DFT results

RPBE predicts that rhombohedral Tm2 Zn17 in R-3m (compare: elements) (remark: 4f levels left out) has an electronic band gap from the Hammer–Hansen–Nørskov (RPBE) functional of 0.00 eV.

RPBE predicts that orthorhombic Al1 Sr1 Zn4 in Cmmm (compare: mixture) has an electronic band gap from the Hammer–Hansen–Nørskov (RPBE) functional of 0.00 eV.